First-principles data

Calculations on tetragonal C4 Mo1 Ta4 in I4/m with r2SCAN yield a tantalum 5d density of states at the Fermi energy per eV per tantalum atom of 0.25, a molybdenum 4d density of states at the Fermi energy per eV per molybdenum atom of 0.73 and a carbon 2p density of states at the Fermi energy per eV per carbon atom of 0.086.
With r2SCAN+U+rVV10, we obtain for Cs2RbCr2Cl7 in I4/mmm a chromium 3d density of states at the Fermi energy per eV per chromium atom of 0.91 and a chlorine 3p density of states at the Fermi energy per eV per chlorine atom of 0.070.
Calculations on Y3Mo2N6 in I4/mmm with r2SCAN yield an yttrium 4d density of states at the Fermi energy per eV per yttrium atom of 0.22, a molybdenum 4d density of states at the Fermi energy per eV per molybdenum atom of 0.90 and a nitrogen 2p density of states at the Fermi energy per eV per nitrogen atom of 0.17.
With r2SCAN, we obtain for tetragonal Ba1 Ge2 In2 in I4/mmm a barium 5d density of states at the Fermi energy per eV per barium atom of 0.19, an indium 5s density of states at the Fermi energy per eV per indium atom of 0.036, an indium 5p density of states at the Fermi energy per eV per indium atom of 0.18, a germanium 4s density of states at the Fermi energy per eV per germanium atom of 0.055 and a germanium 4p density of states at the Fermi energy per eV per germanium atom of 0.39.
With r2SCAN, we obtain for rhombohedral La2 Mg16 Ru1 in R3m a lanthanum 5d density of states at the Fermi energy per eV per lanthanum atom of 1.13, a lanthanum 4f density of states at the Fermi energy per eV per lanthanum atom of 0.097 and a ruthenium 4d density of states at the Fermi energy per eV per ruthenium atom of 0.71.
With r2SCAN, we obtain for cubic Ir1 Mg1 Ni1 Sn1 in F4̄3m a nickel 3d density of states at the Fermi energy per eV per nickel atom of 0.86, an iridium 5d density of states at the Fermi energy per eV per iridium atom of 0.73, a tin 5s density of states at the Fermi energy per eV per tin atom of 0.053 and a tin 5p density of states at the Fermi energy per eV per tin atom of 0.39.
Calculations on tetragonal Au1 In2 Zr1 in P4/mmm with r2SCAN yield a zirconium 4d density of states at the Fermi energy per eV per zirconium atom of 1.01, a gold 5d density of states at the Fermi energy per eV per gold atom of 0.11, an indium 5s density of states at the Fermi energy per eV per indium atom of 0.017 and an indium 5p density of states at the Fermi energy per eV per indium atom of 0.16.
Calculations on antiperovskite Fe3SnN in Pm-3m with r2SCAN yield an iron 3d density of states at the Fermi energy per eV per iron atom of 0.75, a tin 5s density of states at the Fermi energy per eV per tin atom of 0.18, a tin 5p density of states at the Fermi energy per eV per tin atom of 0.17 and a nitrogen 2p density of states at the Fermi energy per eV per nitrogen atom of 0.14.
With r2SCAN, we obtain for La3Rh2Zn9 in Immm a lanthanum 5d density of states at the Fermi energy per eV per lanthanum atom of 0.96, a lanthanum 4f density of states at the Fermi energy per eV per lanthanum atom of 0.10, a rhodium 4d density of states at the Fermi energy per eV per rhodium atom of 0.47 and a zinc 3d density of states at the Fermi energy per eV per zinc atom of 0.010.
Calculations on monoclinic Bi2 La5 O12 in C2/m with r2SCAN yield a lanthanum 5d density of states at the Fermi energy per eV per lanthanum atom of 0.021, a lanthanum 4f density of states at the Fermi energy per eV per lanthanum atom of 0.013, a bismuth 6s density of states at the Fermi energy per eV per bismuth atom of 0.31, a bismuth 6p density of states at the Fermi energy per eV per bismuth atom of 0.003 and an oxygen 2p density of states at the Fermi energy per eV per oxygen atom of 0.11.
With r2SCAN, we obtain for Ba5Pt2AlO11 in Pnma a barium 5d density of states at the Fermi energy per eV per barium atom of 0.051, a platinum 5d density of states at the Fermi energy per eV per platinum atom of 1.16, an aluminum 3p density of states at the Fermi energy per eV per aluminum atom of 0.003 and an oxygen 2p density of states at the Fermi energy per eV per oxygen atom of 0.36.
With r2SCAN, we obtain for orthorhombic Au1 Cu1 In1 Rh1 in Pmmm a rhodium 4d density of states at the Fermi energy per eV per rhodium atom of 0.35, a copper 3d density of states at the Fermi energy per eV per copper atom of 0.055, a gold 5d density of states at the Fermi energy per eV per gold atom of 0.043, an indium 5s density of states at the Fermi energy per eV per indium atom of 0.059 and an indium 5p density of states at the Fermi energy per eV per indium atom of 0.20.